DFT results

When a C atom (bonded to 3 H and C; one of 6 alike) of intact adsorbed La(iPrCp)3 on (101)-oriented α-cristobalite SiO2 with a single-silanol surface concentration of 4.9 × 10¹⁴ cm⁻² (coverage 0.61 per nm²) is calculated with r2SCAN+rVV10, the bond distance R(C–H) is 1.09 angstrom, the carbon–carbon bond length is 1.53 angstrom and the vertical position with respect to the top non-H surface atom prior to adsorption is 5.0 angstrom.